Simulation summary

Cs$_{3}$Na$_{3}$MgBr$_{8}$ (R$\bar{3}$m, no. 166) by r2SCAN + spin-orbit coupling → valence spin splitting 0.00 meV, valence spin splitting coefficient α 0.00 eV Å, conduction spin splitting 0.00 meV, conduction spin splitting coefficient α 0.00 eV Å
orthorhombic RbSO₂Br (Pmmn) by r2SCAN + spin-orbit coupling → valence spin splitting 0.00 meV, valence spin splitting coefficient α 0.00 eV Å, conduction spin splitting 0.00 meV, conduction spin splitting coefficient α 0.00 eV Å
Sr$_{3}$Sc$_{2}$MoO$_{9}$ (C2/m, no. 12) by r2SCAN + spin-orbit coupling → valence spin splitting 0.00 meV, valence spin splitting coefficient α 0.00 eV Å, conduction spin splitting 0.00 meV, conduction spin splitting coefficient α 0.00 eV Å
Li$_{2}$PbPdCl$_{8}$ (P$\bar{1}$, no. 2) by r2SCAN + spin-orbit coupling → valence spin splitting 0.00 meV, valence spin splitting coefficient α 0.00 eV Å, conduction spin splitting 0.00 meV, conduction spin splitting coefficient α 0.00 eV Å